r²SCAN shifted to the HSE06 gap predicts that Cs2SiH5F in #107 has a long-wavelength refractive index of 1.66, an optical dielectric constant of 2.76, a real part of the complex refractive index at 589 nm of 1.69, a long-wavelength birefringence of 0.029, a birefringence (λ = 589 nm) of 0.035 and an Abbe value of 33.